rev-vdW-DF2 predicts that the band of the O-H stretch of weakly hydrogen-bonded OH bonded to Si (the 2nd highest in wavenumber of 3 such; one mode per cell) at the reacting site after the step O-H* + HfI4 → O-HfI3* + HI on (101)-oriented alpha-cristobalite SiO2 with 4.9 Q3 Si-OH surface sites per nm² (A_cell = 1.6 nm²) (remark: not checked against measurements; the product may have lower forms) has an absolute IR intensity A per cell (E-field perpendicular to the surface) of 130 km/mol.
DFT-PBEsol predicts that the band of the Mo-N stretch of N bonded to two C and Mo (mixed with the skeletal bend at C bonded to three C and N; the lower in wavenumber of 2 such; one mode per cell) at the reacting site after the step N-H* + Mo(NtBu)2(NMe2)2 → N-Mo(NtBu)2(NMe2)* + HNMe2 on β-Si3N4(0001) surface terminated with 6.0 NH2 and 6.0 NH per nm² (A_cell = 1.5 nm²) (remark: not checked against measurements; the product may have lower forms; less sure, as it couples to atoms that were held) has an absolute IR intensity A per cell (E-field perpendicular to the surface) of 0.8 km/mol.
DFT-PBEsol predicts that the band of the bend of CH bonded to two C and Ru (mixed with the skeletal bend at CH bonded to two C and Cu; bend of CH bonded to two C and Cu; the 6th highest in wavenumber of 6 such; 6 modes per cell) at the reacting site after the step RuCp2 → Ru(C5H5)* + C5H5* on Cu(111) with no preadsorbed species (A_cell = 0.9 nm²) (remark: not checked against measurements; the product may have lower forms) has an absolute IR intensity A per cell (E-field perpendicular to the surface) of 14 km/mol.
rev-vdW-DF2 gives the band of the O-H stretch of hydrogen-bonded OH bonded to two Hf (one mode per cell) at the reacting site after the step OH* + MeSO3H → O3SMe* + H2O on hydroxylated m-HfO2(-111) surface (OH coverage: 2.3 nm⁻² terminal, 2.3 nm⁻² bridging) (A_cell = 1.3 nm²) (remark: not checked against measurements; the product may have lower forms) an absolute IR intensity A per cell (E-field perpendicular to the surface) of 76 km/mol.